compound; symmetry; case; functional; shortest O-Si interatomic distance [Å]; distance from O to the nearest ideal Nb lattice site (vacant) [Å]
NbSi2; P6222; O trapped at a vacancy of Nb, O next to 3 Si; DFT (r2SCAN); 1.76; 1.37